hexagonal Co (cobalt metal) (P6$_{3}$/mmc), He diffusing interstitially, hcp
functional: r²SCAN
remark: In r2SCAN this host's supercell distorts by itself, as its close-packed layers shift by about 0.02 Å into pairs, which gains about 0.3 eV
E$_{mig}$ for 3D diffusion: 0.20 eV

ZnO (zinc(II) oxide), Be diffusing interstitially, 2+ charge state
functional: HSE
remark: this method missed its lab check
activation energy for migration in the (0 0 1) plane: 0.77 eV

cubic BAs (boron monoarsenide) (F$\bar{4}$3m), Ni diffusing interstitially, zinc-blende, neutral charge state
functional: r²SCAN
E$_{mig}$ for 3D diffusion: 1.08 eV

SrTiO$_{3}$ (strontium titanium oxide), Al diffusing interstitially, tetragonal, 3+ charge state
functional: r²SCAN
remark: this method missed its lab check
barrier to long-range migration in 3D: 0.42 eV